Calculated properties

formula; space group; functional; electronic permittivity in HSE06
ScSb; F-43m; HSE06, on the structure from r2SCAN+rVV10; 7.73
ZnLuF5; C2/c; HSE06, on the structure from PBE0; 2.14